Calculated properties

Task: estimate the DFT-PBEsol result for a substitutional Fe impurity at the Cr site in NbCrPt6 (space group P4/mmm) (1 in 4).
Answer: electronic DOS in a window of about ±0.4 eV centered on the Fermi energy 0.837 states/eV per atom, spin polarization P close to the Fermi level 24.90 %, total spin moment per cell 15.19 μB and maximum spin magnetic moment on a single atom 3.364 μB

Task: estimate the SOGGA result for a neutral As-on-Rh antisite defect in Ca2Rh3As (space group R-3m) (24-atom cell).
Answer: electronic DOS in a window of about ±0.4 eV centered on the Fermi energy 0.528 states/eV per atom

Task: estimate the AM05 result for a neutral Ni vacancy in NbNi2 (space group I4/mmm) (27-atom cell).
Answer: electronic DOS in a window of about ±0.4 eV centered on the Fermi energy 0.684 states/eV per atom

Task: estimate the DFT-HSE06 result for B substituting for P (next to 3 Mo and 3 W) in TaW2MoP4 (space group P3m1) (1 in 16).
Answer: electronic DOS in a window of about ±0.4 eV centered on the Fermi energy 0.329 states/eV per atom